* orthorhombic Cr2SiO4 (Fddd), temperature: 600: HSE06 hybrid DFT (remark: without scattering by spins) largest eigenvalue of the κl tensor at 600 K (HSE06 + BTE) 10.52 W/mK, HSE06-BTE average κ_lat at 600 K with no isotope scattering 6.80 W/mK, κ_lat (a axis, 600 K, HSE06 BTE) 6.77 W/mK, HSE06-BTE κl ∥ b at 600 K 3.06 W/mK, lattice thermal cond. κ_latt ∥ c (T = 600 K, HSE06, Boltzmann eq.) 10.52 W/mK
* triclinic CrTi2O5 (P-1), temperature: 600: HSE06 hybrid DFT (remark: without scattering by spins) largest eigenvalue of the κl tensor at 600 K (HSE06 + BTE) 7.42 W/mK, HSE06-BTE average κ_lat at 600 K with no isotope scattering 6.72 W/mK, κ_lat (a axis, 600 K, HSE06 BTE) 7.04 W/mK, HSE06-BTE κl ∥ b at 600 K 6.64 W/mK, lattice thermal cond. κ_latt ∥ c (T = 600 K, HSE06, Boltzmann eq.) 6.75 W/mK